With PET-OMAD-S (machine-learned potential), we obtain for cubic Cs3Sb [Fm-3m] a lowest ω_opt(Γ) (< 0 if imaginary) of 10.34 cm^-1.
With PET-OMat-S (machine-learned potential), we obtain for GaAlNP [P3m1] (+3% [0001] uniaxial strain, lateral dimensions fixed) a lowest ω_opt(Γ) (< 0 if imaginary) of 128.6 cm^-1.
With rigid-ion Morse (force field), we obtain for alpha-quartz GeO2 (at 4.5 gigapascals) a lowest ω_opt(Γ) (< 0 if imaginary) of 153.6 cm^-1.
Calculations on ordered Cd0.25Zn0.75O [R3m] with MACE-MPA-0+D3(BJ) (machine-learned potential) yield a lowest ω_opt(Γ) (< 0 if imaginary) of 42.07 cm^-1.
Calculations on Ta2Mo2O11 (tantalum molybdenum oxide) [R-3m] (at 8 gigapascals) with MACE-MPA-0+D3(BJ) (machine-learned potential) yield a lowest ω_opt(Γ) (< 0 if imaginary) of 48.63 cm^-1.
With PET-OMat-S+D3(BJ) (machine-learned potential), we obtain for ordered Hf0.25Zr0.75Se2 [P-3m1] (-0.8% (0001) biaxial strain) a lowest ω_opt(Γ) (< 0 if imaginary) of 67.06 cm^-1.
With PET-OMat-S (machine-learned potential), we obtain for HfVN2 (hafnium vanadium nitride) [P-3m1] a lowest ω_opt(Γ) (< 0 if imaginary) of 148.5 cm^-1.
Calculations on HfCo2GeSi4 [Pm] with SevenNet-0 (machine-learned potential) yield a lowest ω_opt(Γ) (< 0 if imaginary) of 72.81 cm^-1.
With SevenNet-l3i5 (machine-learned potential), we obtain for ordered InGa0.5Al0.5O3 [P-6m2] a lowest ω_opt(Γ) (< 0 if imaginary) of 85.58 cm^-1.
With GGA-PBE, we obtain for dhcp Pd a lowest ω_opt(Γ) (< 0 if imaginary) of 50.30 cm^-1.
With MACE-MPA-0+D3(BJ) (machine-learned potential), we obtain for InScAl2Se6 (indium scandium aluminum selenide) [Cm] a lowest ω_opt(Γ) (< 0 if imaginary) of 39.55 cm^-1.
Calculations on a two-dimensional (2D) nanosheet of SnSSe (-0.8% in-plane biaxial strain) with GGA-PBEsol yield a lowest ω_opt(Γ) (< 0 if imaginary) of 135.4 cm^-1.
With GGA-PBEsol, we obtain for ordered HgS0.5Se0.5 [Pmc2_1] a lowest ω_opt(Γ) (< 0 if imaginary) of 20.42 cm^-1.
Calculations on HfGe2SiO8 [C2] with MACE-MPA-0 (machine-learned potential) yield a lowest ω_opt(Γ) (< 0 if imaginary) of 50.11 cm^-1.
With SevenNet-l3i5+D3(BJ) (machine-learned potential), we obtain for Sr2ScTaO6 (strontium scandium tantalum oxide) [P4/mmm] a lowest ω_opt(Γ) (< 0 if imaginary) of -52.49 cm^-1.
With PET-OMat-S+D3(BJ) (machine-learned potential), we obtain for Ti3Si3N8 [R-3m] a lowest ω_opt(Γ) (< 0 if imaginary) of 115.9 cm^-1.
With GGA-PBE, we obtain for the Mg-Pb compound MgPb [Pmma] (-1.5% (001) biaxial strain) (remark: doubtful: the cells may differ in a second way, such as a distortion that only some of them made, so their differences needn't come from the stated change) a lowest ω_opt(Γ) (< 0 if imaginary) of 28.59 cm^-1.
With PET-OMat-S (machine-learned potential), we obtain for Zr2MoN3 (zirconium molybdenum nitride) [P-3m1] a lowest ω_opt(Γ) (< 0 if imaginary) of 134.7 cm^-1.
Calculations on AuAgBrI [P3m1] with PET-MAD-S 1.6+D3(BJ) (machine-learned potential) yield a lowest ω_opt(Γ) (< 0 if imaginary) of -48.52 cm^-1.
Calculations on a two-dimensional (2D) nanosheet of ordered Ge0.5Sn0.5Se2 (+2.4% in-plane biaxial strain) with DFT-LDA yield a lowest ω_opt(Γ) (< 0 if imaginary) of 63.51 cm^-1.
Calculations on the Sr-Rh compound SrRh2 [Fd-3m] with r²SCAN yield a lowest ω_opt(Γ) (< 0 if imaginary) of 76.59 cm^-1.
Calculations on a two-dimensional (2D) nanosheet of SnO (tin oxide) with r²SCAN yield a lowest ω_opt(Γ) (< 0 if imaginary) of 98.47 cm^-1.
Calculations on YInO3 (yttrium indium oxide) [R32] with MACE-MPA-0 (machine-learned potential) yield a lowest ω_opt(Γ) (< 0 if imaginary) of 123.1 cm^-1.
Calculations on ZrCoAs (zirconium cobalt arsenide) [F-43m] with GGA-PBE yield a lowest ω_opt(Γ) (< 0 if imaginary) of 211.9 cm^-1, an ε∞ (isotropic average) of 18.40, a static refractive index n(0) averaged over directions of 4.290 and an extraordinary minus ordinary refractive index of 0.000.
Calculations on ordered GaP0.75As0.25 [P-4m2] (-0.8% (001) biaxial strain) with DFT-LDA yield a lowest ω_opt(Γ) (< 0 if imaginary) of 71.80 cm^-1.
With GGA-PBE, we obtain for HgSnGeO [R3m] a lowest ω_opt(Γ) (< 0 if imaginary) of -48.14 cm^-1.
Calculations on a sheet of NbSSe (+0.75% biaxial strain in its plane) with PET-OMAD-S (machine-learned potential) yield a lowest ω_opt(Γ) (< 0 if imaginary) of 157.5 cm^-1.
Calculations on Sr2PbZrO6 (strontium lead zirconium oxide) [Fm-3m] with SCAN yield a lowest ω_opt(Γ) (< 0 if imaginary) of -188.1 cm^-1.
With DFT-LDA, we obtain for wurtzite AlAs [P63mc] a lowest ω_opt(Γ) (< 0 if imaginary) of 68.04 cm^-1.
Calculations on SnGeSi4 [P3m1] (+1.5% [1-100] uniaxial strain, lateral dimensions fixed) with MACE-MPA-0 (machine-learned potential) yield a lowest ω_opt(Γ) (< 0 if imaginary) of 69.37 cm^-1.
With AM05, we obtain for the Au-Cd compound Au3Cd [Pm-3m] a lowest ω_opt(Γ) (< 0 if imaginary) of 76.11 cm^-1.
With GGA-PBEsol, we obtain for tetragonal perovskite BaTiO3 (lattice fixed to that of PbTiO3) a lowest ω_opt(Γ) (< 0 if imaginary) of 171.8 cm^-1, an ε∞ (isotropic average) of 5.968, a static refractive index n(0) averaged over directions of 2.443 and an extraordinary minus ordinary refractive index of -0.206. Experimentally, unstrained BaTiO3 (P4mm) has an electronic permittivity of 5.4 and a refractive index of 2.365 (at 546 nm). Experimentally, unstrained BaTiO3 (tetragonal, P4mm) has a size of the birefringence of 0.072 (single crystal, at 546.1 nm).